Computed values

Calculations on a 2D sheet of HBiSe$_{2}$O$_{6}$ [Cc] (3-layer-thick film) with r²SCAN+D3(BJ) yield a cleaving energy of 0.36 J m⁻².